Computed values

When the gas-phase reaction SiF4 + NH3 → SiF3(NH2) + HF is calculated with ωB97M-V//PBE0-D3(BJ), the reaction enthalpy at 298 K is 63.4 kJ/mol, the Gibbs energy of reaction at 298 K and 1 bar is 57 kJ/mol, the Gibbs energy of reaction at 500 K and 1 bar is 52 kJ/mol and the Gibbs energy of reaction at 700 K and 1 bar is 46 kJ/mol.

When the gas-phase reaction VCp2 + HF → VCpF + CpH is calculated with PBE0-D3(BJ) (remark: not checked against measurements), the reaction enthalpy at 298 K is 76.0 kJ/mol and the reaction entropy at 298 K and 1 bar is 50 J/(mol K).

When the gas-phase reaction W(OMe)6 + NH3 → W(NH2)(OMe)5 + MeOH is calculated with CCSD(T)//PBE0-D3(BJ) (remark: not checked against measurements), the reaction enthalpy at 298 K is 49.9 kJ/mol.

We ran PW6B95-D3(BJ)//ωB97X-D3(BJ) on the exchange reaction Zn(C₂H₅)₂(g) + AlH₃(g) → ZnH(C₂H₅)(g) + AlH₂(C₂H₅)(g) (remark: not checked against measurements) and found that its reaction enthalpy at 298 K is -19.1 kJ/mol.

When the gas-phase reaction TiCl3(NEt2) → TiCl3(NHEt) + C2H4 is calculated with ωB97M-V//PBE0-D3(BJ) (remark: not checked against measurements), the reaction enthalpy at 298 K is 86.2 kJ/mol, the Gibbs energy of reaction at 298 K and 1 bar is 36 kJ/mol, the Gibbs energy of reaction at 500 K and 1 bar is 0.0 kJ/mol and the Gibbs energy of reaction at 700 K and 1 bar is -35 kJ/mol.

We ran ωB97M-V//PBE0-D3(BJ) on the gas-phase reaction P(OiPr)3 → PH(OiPr)2 + Me2CO (remark: not checked against measurements) and found that its reaction enthalpy at 298 K is 125.8 kJ/mol, its Gibbs energy of reaction at 298 K and 1 bar is 68 kJ/mol, its Gibbs energy of reaction at 500 K and 1 bar is 27 kJ/mol and its Gibbs energy of reaction at 700 K and 1 bar is -13 kJ/mol.

We ran PBE0-D3(BJ)//ωB97X-D3(BJ) on the exchange reaction WF₆(g) + SiH(CH₃)₃(g) → WHF₅(g) + SiF(CH₃)₃(g) (remark: not checked against measurements) and found that its reaction enthalpy at 298 K is 20.8 kJ/mol.

When the gas-phase reaction Mo(C6H6)(CO)3 → Mo(CO)3 + C6H6 is calculated with r²SCAN+rVV10//PBE0-D3(BJ) (remark: not checked against measurements), the reaction enthalpy at 298 K is 253.5 kJ/mol.

We ran ωB97M-V//PBE0-D3(BJ) on the gas-phase reaction TeH(NHMe) → TeH2 + HN=CH2 (remark: not checked against measurements) and found that its reaction enthalpy at 298 K is 50.3 kJ/mol, its Gibbs energy of reaction at 298 K and 1 bar is 7 kJ/mol, its Gibbs energy of reaction at 500 K and 1 bar is -23 kJ/mol and its Gibbs energy of reaction at 700 K and 1 bar is -52 kJ/mol.

We ran ωB97M(2)//PBE0-D3(BJ) on the gas-phase reaction AsH2(NiPr2) → AsH2(NHiPr) + propene (remark: not checked against measurements) and found that its reaction enthalpy at 298 K is 64.1 kJ/mol.

When the gas-phase reaction MoO2Br2 + Si(OH)(OSiH3)3 → MoO2(OH)Br + SiBr(OSiH3)3 (second reactant: a molecular model of a lone silanol; surface modeled: silica) is calculated with ωB97M-V//ωB97X-D3(BJ) (remark: not checked against measurements), the reaction enthalpy at 298 K is 41.9 kJ/mol, the Gibbs energy of reaction at 100 °C and 1 bar is 40.2 kJ/mol, the Gibbs energy of reaction at 200 °C and 1 bar is 39.6 kJ/mol, the Gibbs energy of reaction at 300 °C and 1 bar is 38.8 kJ/mol and the Gibbs energy of reaction at 400 °C and 1 bar is 38.1 kJ/mol.

When the gas-phase reaction Si(CH3)3(NHSi(CH3)3) + Si(O)(OSiH3)2 → Si(CH3)3(NHSi(OSiH3)2(OSi(CH3)3)) (second reactant: a molecular model of a silanone, which is an Si=O; surface modeled: silica) is calculated with PW6B95-D3(BJ)//ωB97X-D3(BJ) (remark: not checked against measurements), the reaction enthalpy at 298 K is -337.6 kJ/mol.

We ran r²SCAN-D4//ωB97X-D3(BJ) on the homogeneous gas-phase protolytic reaction between GeH₄ and N₂H₄ producing GeH₃NHNH₂ and H₂ and found that its reaction enthalpy at 298 K is 9.9 kJ/mol.

When the gas-phase reaction GaH2(OSiMe3) → GaH + SiMe3(OH) is calculated with ωB97M-V//PBE0-D3(BJ) (remark: not checked against measurements), the reaction enthalpy at 298 K is 134.2 kJ/mol, the Gibbs energy of reaction at 298 K and 1 bar is 93 kJ/mol, the Gibbs energy of reaction at 500 K and 1 bar is 63 kJ/mol and the Gibbs energy of reaction at 700 K and 1 bar is 33 kJ/mol.

When the exchange reaction ZrCl₄(g) + Zn(C₂H₅)₂(g) → Zr(C₂H₅)Cl₃(g) + Zn(C₂H₅)Cl(g) is calculated with PW6B95-D3(BJ)//ωB97X-D3(BJ) (remark: not checked against measurements), the reaction enthalpy at 298 K is 17.0 kJ/mol.

When the gas-phase protolysis TaCl5 + HN(CH3)2 → Ta(N(CH3)2)Cl4 + HCl is calculated with PBE0-D3(BJ)//ωB97X-D3(BJ) (remark: the same calculation in ωB97M-V missed its lab check on transition metals' reaction enthalpies), the reaction enthalpy at 298 K is 6.4 kJ/mol.

When the silylation channel of the gas-phase HfCl₄ + Si₂H₆ reaction leading to Hf(SiH₃)Cl₃ + SiH₃Cl is calculated with PW6B95-D3(BJ)//ωB97X-D3(BJ) (remark: not checked against measurements), the reaction enthalpy at 298 K is 111.4 kJ/mol.

We ran r²SCAN+rVV10//PBE0-D3(BJ) on the gas-phase reaction Al(hfac)(CH3)2 → Al(CF2C(O)CHC(CF3)O)(CH3) + CH3F (hfac: hexafluoroacetylacetonate) (remark: not checked against measurements) and found that its reaction enthalpy at 298 K is 154.8 kJ/mol.

We ran r²SCAN-D4//PBE0-D3(BJ) on the gas-phase reaction SiH3CH2CHCH2 → CH2CHCH2 + SiH3 and found that its reaction enthalpy at 298 K is 263.6 kJ/mol.

We ran ωB97M-V//PBE0-D3(BJ) on the gas-phase reaction AsH2Me → AsH + CH4 (remark: not checked against measurements) and found that its reaction enthalpy at 298 K is 112.8 kJ/mol, its Gibbs energy of reaction at 298 K and 1 bar is 76 kJ/mol, its Gibbs energy of reaction at 500 K and 1 bar is 52 kJ/mol and its Gibbs energy of reaction at 700 K and 1 bar is 27 kJ/mol.

When the gas-phase reaction AlH(CH3)Cl → Al(CH3) + HCl is calculated with r²SCAN+rVV10//PBE0-D3(BJ) (remark: the same calculation in ωB97M-V missed its lab check), the reaction enthalpy at 298 K is 293.8 kJ/mol.

When the gas-phase reaction RuCp(dmpd) + H2 → RuCpH + Hdmpd (dmpd: 2,4-dimethylpentadienyl) is calculated with ωB97M-V//PBE0-D3(BJ) (remark: not checked against measurements; unsure, as CCSD(T) disagrees), the reaction enthalpy at 298 K is 267.9 kJ/mol, the Gibbs energy of reaction at 298 K and 1 bar is 236 kJ/mol, the Gibbs energy of reaction at 500 K and 1 bar is 216 kJ/mol and the Gibbs energy of reaction at 700 K and 1 bar is 197 kJ/mol.

When the gas-phase reaction MoMe6 + NH3 → MoMe5(NH2) + CH4 is calculated with r²SCAN-D4//PBE0-D3(BJ) (remark: not checked against measurements), the reaction enthalpy at 298 K is -80.9 kJ/mol.

We ran ωB97M-V//PBE0-D3(BJ) on the gas-phase reaction GaMe2(NHiPr) → GaHMe2 + HN=CMe2 (remark: not checked against measurements) and found that its reaction enthalpy at 298 K is 126.1 kJ/mol, its Gibbs energy of reaction at 298 K and 1 bar is 75 kJ/mol, its Gibbs energy of reaction at 500 K and 1 bar is 38 kJ/mol and its Gibbs energy of reaction at 700 K and 1 bar is 1 kJ/mol.

When the gas-phase reaction Co(MeCp)2 + H2 → Co(MeCp)H + MeCpH is calculated with r²SCAN-D4//PBE0-D3(BJ) (remark: not checked against measurements; a ground state's spin is unsure), the reaction enthalpy at 298 K is 200.2 kJ/mol.

When the gas-phase reaction SiCl3OCH(CH2N(CH3)2)(CH3) → CH3N(CH3)CH2C(CH3)O + SiHCl3 is calculated with ωB97M-V//PBE0-D3(BJ) (remark: not checked against measurements), the reaction enthalpy at 298 K is 178.8 kJ/mol.

When the gas-phase reaction MoOF4 + cyclo[OSiH2OSiH2OSiH2OSiH2] → MoO(OSiH2OSiH2OSiH2OSiH2F)F3 (second reactant: a molecular model of a siloxane ring of four Si; surface modeled: silica) is calculated with r²SCAN-D4//ωB97X-D3(BJ) (remark: not checked against measurements; the new group bends back onto the metal, which a surface may not allow), the reaction enthalpy at 298 K is -65.8 kJ/mol.

When the gas-phase reaction CH3CH2OH → CH2OH + CH3 is calculated with PBE0-D3(BJ) (remark: not checked against measurements), the reaction enthalpy at 298 K is 353.0 kJ/mol and the reaction entropy at 298 K and 1 bar is 165 J/(mol K).

We ran PBE0-D3(BJ)//ωB97X-D3(BJ) on the gas-phase oxygen transfer Ru(tmm)(CO)2 + N2O → RuO(tmm)(CO)2 + N2 (tmm: trimethylenemethane) (remark: the same calculation in ωB97M-V missed its lab check on transition metals' reaction enthalpies; a species has a lower, rearranged form) and found that its reaction enthalpy at 298 K is -58.1 kJ/mol.

We ran CCSD(T)//PBE0-D3(BJ) on the gas-phase reaction H2O2 → H2 + O2 (remark: not checked against measurements; the program warned about an electronic state) and found that its reaction enthalpy at 298 K is 137.7 kJ/mol.

When the gas-phase protolysis Rh(CH2CHCH2)3 + HCl → Rh(CH2CHCH2)2Cl + CH3CHCH2 is calculated with PW6B95-D3(BJ)//ωB97X-D3(BJ) (remark: the same calculation in ωB97M-V missed its lab check on transition metals' reaction enthalpies), the reaction enthalpy at 298 K is -47.2 kJ/mol.

We ran PBE0-D3(BJ)//ωB97X-D3(BJ) on the gas-phase protolysis MoH2Cp2 + HI → MoHCp2I + H2 (remark: the same calculation in ωB97M-V missed its lab check on transition metals' reaction enthalpies) and found that its reaction enthalpy at 298 K is -76.3 kJ/mol.